Sc₆Se₅S [No. 12], (0 1 0) face, 11.4 Å thick film / r2SCAN / calculated E_gap 0.0 eV
Sc-Ir-Ag compound Sc₆IrAg₅ [No. 65] / r2SCAN / heat of formation -0.4 eV/atom
ordered Mg₀.₇₅Cd₀.₂₅S [No. 215], gallium atom occupying a cadmium lattice site, substituted fraction x = 1/8 / r2SCAN+D3(BJ)-ATM / substitution energy 1.5 eV
cesium calcium zinc sulfide (Cs₂CaZn₂S₄) [No. 12] / r2SCAN+SOC / heat of formation -1.5 eV/atom